DFT results

Within PBE0-D3(BJ)//ωB97X-D3(BJ), the gas-phase dissociation InH3(PMe3) → InH3 + PMe3 (remark: not checked against measurements) is found to have an energy required to break the bond at T = 0 K of 0.94 eV.